Calculations on Ag2Au2SnSb (P4mm) with HSE06 hybrid DFT (remark: doubtful: the cell and its end members may not have kept one structure) yield an energy of mixing ΔE_mix (reference states: Ag₄SnSb and Au₄SnSb, both in space group P4mm) of -48.95 meV atom⁻¹.